Calculated properties

Crystal, Symmetry, System, Method, Formation energy [eV per atom], lab value
orthorhombic CsBa2I5, "Cmcm, no. 63", -, DFT-HSE06, -1.9, -
rhombohedral HfTaCP, "R3m, no. 160", -, DFT-r2SCAN, -1.1, -
Lu3SnSe2, Immm, -, DFT-r2SCAN, -1.5, -
orthorhombic Y3CoO, "Pnma, no. 62", -, DFT-r2SCAN, -1.3, -
LaS, P63/mmc, -, DFT-r2SCAN, -2.2, LaS (Fm-3m): formation enthalpy = -456 kJ/mol (298 K)
chalcopyrite CuAlS2, -, -, DFT-r2SCAN, -1.0, -
orthorhombic Hf2N, "Pnnm, no. 58", no spin, DFT-r2SCAN, -1.4, -
monoclinic CoTiNb2O8, "C2, no. 5", -, r²SCAN+U, -2.8, -
orthorhombic Cu2SiTe2Se, "Cmc21, no. 36", -, DFT-r2SCAN, -0.2, -
monoclinic Li4UO3NF, "Cm, no. 8", -, DFT-r2SCAN, -2.5, -
rhombohedral Cu3Au3Nb2Se8, "R3m, no. 160", -, DFT-HSE06, -0.5, -
rhombohedral Bi6UO12, "R-3, no. 148", -, DFT-r2SCAN, -1.7, -
trigonal Ag2Mg5Cd3I18, "P321, no. 150", -, r²SCAN+rVV10, -0.9, -
rhombohedral BeZn3Al4Sb4Te4, "R3m, no. 160", -, r²SCAN+rVV10, -0.4, -
monoclinic Pt3SnO8, "Pm, no. 6", -, DFT-r2SCAN, -0.9, -
orthorhombic HfGaSb, "Fdd2, no. 43", -, r²SCAN+rVV10, -0.5, -
InGeSe, P-3m1, -, HSE06+D3, -0.4, -
Mg4P6N12Te, P1, -, DFT-r2SCAN, -0.8, -
rhombohedral Y2Os3Cu, "R-3m, no. 166", -, DFT-r2SCAN, -0.3, -
tetragonal Ti3N5, "P4/mmm, no. 123", -, DFT-r2SCAN, -1.4, -
WMoO4, Cmmm, -, r²SCAN+U, -2.1, -
monoclinic ZnSb2, "P21/c, no. 14", -, r²SCAN+rVV10, -0.1, -
trigonal SrC6F, "P-3m1, no. 164", -, DFT-r2SCAN, -0.8, -
hexagonal Hf3CuBe2Ge3, "P-62m, no. 189", -, DFT-r2SCAN, -0.5, -
monoclinic NaAl4W3Re4O27, "Pc, no. 7", -, DFT-r2SCAN, -2.3, -
tetragonal Be3SiP2Se2, "P-4m2, no. 115", -, DFT-r2SCAN, -0.7, -
triclinic Ce2AuP2O, "P-1, no. 2", -, DFT-r2SCAN, -1.9, -
hexagonal Sr2PtCuSb2, "P-6m2, no. 187", -, r²SCAN+rVV10, -0.9, -
Rb3KAu4Zn4, P-3m1, -, DFT-r2SCAN, -0.2, -
orthorhombic NiPd4O5, "Ama2, no. 40", -, r²SCAN+U, -0.7, -
monoclinic KAsP2O7, "P21/c, no. 14", -, DFT-r2SCAN, -2.1, -
orthorhombic Bi2O2(TeO3), "Cmc21, no. 36", -, DFT-HSE06, -1.1, -